Crystal; Symmetry; Case; Method; Remark; Work function φ [eV]
Cr4Al; -; (110)-oriented slab, approx. thickness: 9 Å, orientation: {310} (parent cubic basis), substitution: Mn for outermost Cr; DFT-r2SCAN; doubtful; 4.35
(11-20)-oriented MgPt2Zn2Ga2 surface; R-3m, No. 166; slab thickness = 8.6 Å; BEEF-vdW; -; 4.62
(100)-oriented LaCoGe3 surface; I4mm, No. 107; slab thickness = 8.6 Å; optPBE-vdW; -; 4.14
(100)-oriented Ti5AlSn2 surface; I4/mcm, No. 140; slab thickness = 10.5 Å; DFT-r2SCAN; -; 4.33
(110)-oriented La4CSe3 surface; P2/c, No. 13; slab thickness = 10.7 Å; DFT-HSE06; -; 2.33
BaAg3In; -; (100) film, about 8 Å thick, with Cu for the outermost Ag; HSEsol+SOC; -; 3.30
(11-20)-oriented InSnBi surface; P3m1, No. 156; slab thickness = 8.5 Å; DFT-r2SCAN; -; 4.15
MnCo4Pd; P2/m; (110) surface, 6.6 Å film; DFT-HSE06; -; 4.21
Sc5ZrIn4; P4/mmm; (110) surface, 7.0 Å film; DFT-HSE06; -; 3.86
(10-10)-oriented IrGa2 surface; P-62m, No. 189; slab thickness = 12.3 Å; DFT-r2SCAN; -; 4.78
(10-10)-oriented Be2Ru surface; P63/mmc, No. 194; slab thickness = 11.2 Å; DFT-r2SCAN; -; 4.61
(11-20)-oriented TaNbInC surface; P-6m2, No. 187; slab thickness = 4.7 Å; DFT-PBEsol; -; 3.80
(110)-oriented YAgCuIn surface; F-43m, No. 216; slab thickness = 4.8 Å; DFT (LDA); -; 3.90
(110)-oriented WRu2Al surface; Fm-3m, No. 225; slab thickness = 8.6 Å; DFT-PBEsol; -; 4.75
(110)-oriented Cr4N surface; Fdd2, No. 43; slab thickness = 9.4 Å; GAM; -; 3.73
(0001)-oriented Co3PtNi3 surface; P63/m, No. 176; slab thickness = 6.1 Å; HSEsol; -; 4.56
LaZr2Sn; Cmcm; (001) surface, 6.6 Å film; DFT-HSE06; -; 3.36
Ca2Mg3Ag; P63/mmc; (10-10) surface, 15.8 Å film; HISS; -; 3.16
(001)-oriented AuCuIn surface; I4/mmm, No. 139; slab thickness = 13.6 Å; r2SCAN+SOC; -; 4.32
(11-20)-oriented Nb2AuC surface; R3m, No. 160; slab thickness = 6.2 Å; DFT-r2SCAN; -; 3.44
HoAgTe2; P-421m; (001) surface, 9.3 Å film; DFT-PBEsol; -; 5.09
(110)-oriented Mg3La4Ge surface; P4/mmm, No. 123; slab thickness = 5.6 Å; DFT-PBEsol; -; 3.45
(110)-oriented MnAu2Ga surface; Fm-3m, No. 225; slab thickness = 6.7 Å; DFT-HSE06; -; 4.58
BaPdAlSi2; I-4m2; (100) surface, 8.6 Å film; DFT-HSE06; doubtful; 3.53
(11-20)-oriented Cr2SbTe6 surface; P-31m, No. 162; slab thickness = 3.5 Å; DFT-r2SCAN; not the ground state; 4.85
PdGaO2; R-3m; (11-20) surface, 8.8 Å film; DFT-HSE06; -; 4.65
(110)-oriented MgYAu2 surface; P4/mmm, No. 123; slab thickness = 7.2 Å; DFT-HSE06; -; 3.43
TiRuRhZn; -; (110)-oriented slab, slab thickness of about 8 Å; DFT-r2SCAN; -; 4.53
(010)-oriented HfTa2MoC4 surface; C2/m, No. 12; slab thickness = 7.9 Å; rMS-RPBEl; -; 3.55
(100)-oriented Zr5Cu2Al surface; I4/mmm, No. 139; slab thickness = 4.3 Å; HSEsol; -; 3.53
(11-20)-oriented TiSe surface; P-6m2, No. 187; slab thickness = 11.8 Å; r2SCAN+SOC; -; 3.76
(100)-oriented FePt4Ni3 surface; I4/mmm, No. 139; slab thickness = 3.8 Å; DFT-r2SCAN; -; 5.19